{"formula": "PdAu4", "sg": "C2/m", "xc": "r²SCAN", "interband contribution to ε_2 at 0.5 eV": 38, "interband contribution to ε_2 at 0.75 eV": 17, "interband contribution to ε_2 at 1 eV": 8.9, "interband contribution to ε_2 at 1.25 eV": 10, "interband contribution to ε_2 at 1.5 eV": 12, "interband contribution to ε_2 at 2 eV": 13}
{"formula": "Ca4CuIn12", "sg": "Im-3m", "xc": "r²SCAN", "interband contribution to ε_2 at 3 eV": 6.6, "interband contribution to ε_2 at 5 eV": 4.9}
{"formula": "Y2PdAu3", "sg": "Pmm2", "xc": "r²SCAN", "interband contribution to ε_2 at 3 eV": 9.7, "interband contribution to ε_2 at 5 eV": 7.1}
{"formula": "CuPtO2", "sg": "Pmmm", "xc": "r²SCAN+U", "interband contribution to ε_2 at 3 eV": 2.2, "interband contribution to ε_2 at 5 eV": 5.1}
{"formula": "CaCu6Al5", "sg": "Fddd", "xc": "r²SCAN", "interband contribution to ε_2 at 0.5 eV": 82, "interband contribution to ε_2 at 0.75 eV": 58, "interband contribution to ε_2 at 1 eV": 51, "interband contribution to ε_2 at 1.25 eV": 38, "interband contribution to ε_2 at 1.5 eV": 30, "interband contribution to ε_2 at 2 eV": 24}
{"formula": "TaNbW2B4", "sg": "Pmm2", "xc": "r²SCAN", "interband contribution to ε_2 at 3 eV": 15, "interband contribution to ε_2 at 5 eV": 15}
{"formula": "Sc2SiSe", "sg": "Cmcm", "xc": "r²SCAN", "interband contribution to ε_2 at 0.5 eV": 32, "interband contribution to ε_2 at 0.75 eV": 22, "interband contribution to ε_2 at 1 eV": 16, "interband contribution to ε_2 at 1.25 eV": 13, "interband contribution to ε_2 at 1.5 eV": 12, "interband contribution to ε_2 at 2 eV": 12}
{"formula": "CrRu6Al5", "sg": "Cmmm", "xc": "r²SCAN", "interband contribution to ε_2 at 3 eV": 16, "interband contribution to ε_2 at 5 eV": 7.4}
{"formula": "Ca2CuSi2", "sg": "C2/m", "xc": "r²SCAN", "interband contribution to ε_2 at 3 eV": 15, "interband contribution to ε_2 at 5 eV": 6.4}
{"formula": "LaSc5Ru4", "sg": "P4/mmm", "xc": "r²SCAN", "interband contribution to ε_2 at 0.5 eV": 104, "interband contribution to ε_2 at 0.75 eV": 43, "interband contribution to ε_2 at 1 eV": 20, "interband contribution to ε_2 at 1.25 eV": 12, "interband contribution to ε_2 at 1.5 eV": 12, "interband contribution to ε_2 at 2 eV": 13}
{"formula": "YSc2Pd4Ga", "sg": "R-3m", "xc": "r²SCAN", "interband contribution to ε_2 at 0.5 eV": 128, "interband contribution to ε_2 at 0.75 eV": 51, "interband contribution to ε_2 at 1 eV": 33, "interband contribution to ε_2 at 1.25 eV": 18, "interband contribution to ε_2 at 1.5 eV": 16, "interband contribution to ε_2 at 2 eV": 9.9}
{"formula": "AgCu3Mn4O12", "sg": "Im-3", "xc": "r²SCAN+U", "interband contribution to ε_2 at 3 eV": 8.5, "interband contribution to ε_2 at 5 eV": 6.5}
{"formula": "Nb2V3Si", "sg": "P6_3/mmc", "xc": "r²SCAN", "interband contribution to ε_2 at 0.5 eV": 96, "interband contribution to ε_2 at 0.75 eV": 59, "interband contribution to ε_2 at 1 eV": 47, "interband contribution to ε_2 at 1.25 eV": 42, "interband contribution to ε_2 at 1.5 eV": 37, "interband contribution to ε_2 at 2 eV": 29}
{"formula": "HfTiCSe", "sg": "R3m", "xc": "r²SCAN", "interband contribution to ε_2 at 0.5 eV": 28, "interband contribution to ε_2 at 0.75 eV": 39, "interband contribution to ε_2 at 1 eV": 34, "interband contribution to ε_2 at 1.25 eV": 23, "interband contribution to ε_2 at 1.5 eV": 18, "interband contribution to ε_2 at 2 eV": 13}
{"formula": "BaCdGe", "sg": "P63/mmc", "xc": "r²SCAN", "interband contribution to ε_2 at 0.5 eV": 4.4, "interband contribution to ε_2 at 0.75 eV": 8.6, "interband contribution to ε_2 at 1 eV": 12, "interband contribution to ε_2 at 1.25 eV": 22, "interband contribution to ε_2 at 1.5 eV": 27, "interband contribution to ε_2 at 2 eV": 16}
{"formula": "Ni5AuZn4", "sg": "P4/mmm", "xc": "r²SCAN", "interband contribution to ε_2 at 3 eV": 6.8, "interband contribution to ε_2 at 5 eV": 6.7}
{"formula": "Y4NiTe2Se", "sg": "P2/m", "xc": "r²SCAN+rVV10", "interband contribution to ε_2 at 3 eV": 8.1, "interband contribution to ε_2 at 5 eV": 9.6}
{"formula": "ScMoC2", "sg": "P6_3/mmc", "xc": "r²SCAN", "interband contribution to ε_2 at 0.5 eV": 15, "interband contribution to ε_2 at 0.75 eV": 13, "interband contribution to ε_2 at 1 eV": 13, "interband contribution to ε_2 at 1.25 eV": 15, "interband contribution to ε_2 at 1.5 eV": 17, "interband contribution to ε_2 at 2 eV": 17}
{"formula": "Sr2Pt3", "sg": "Immm", "xc": "r²SCAN", "interband contribution to ε_2 at 0.5 eV": 56, "interband contribution to ε_2 at 0.75 eV": 29, "interband contribution to ε_2 at 1 eV": 20, "interband contribution to ε_2 at 1.25 eV": 19, "interband contribution to ε_2 at 1.5 eV": 15, "interband contribution to ε_2 at 2 eV": 9.9}
{"formula": "Sr2Mg3ZnGe4", "sg": "P-4m2", "xc": "r²SCAN", "interband contribution to ε_2 at 3 eV": 23, "interband contribution to ε_2 at 5 eV": 6.3}
{"formula": "BaPd4In4", "sg": "I4/m", "xc": "r²SCAN", "interband contribution to ε_2 at 3 eV": 12, "interband contribution to ε_2 at 5 eV": 3.8}
{"formula": "YMg2Ni", "sg": "Cmcm", "xc": "r²SCAN", "interband contribution to ε_2 at 0.5 eV": 89, "interband contribution to ε_2 at 0.75 eV": 55, "interband contribution to ε_2 at 1 eV": 30, "interband contribution to ε_2 at 1.25 eV": 24, "interband contribution to ε_2 at 1.5 eV": 23, "interband contribution to ε_2 at 2 eV": 22}
{"formula": "RhPd3Sb2", "sg": "Ibam", "xc": "r²SCAN", "interband contribution to ε_2 at 0.5 eV": 31, "interband contribution to ε_2 at 0.75 eV": 21, "interband contribution to ε_2 at 1 eV": 34, "interband contribution to ε_2 at 1.25 eV": 54, "interband contribution to ε_2 at 1.5 eV": 29, "interband contribution to ε_2 at 2 eV": 18}
{"formula": "SrCu3P2", "sg": "C2/m", "xc": "r²SCAN", "interband contribution to ε_2 at 3 eV": 11, "interband contribution to ε_2 at 5 eV": 8.5}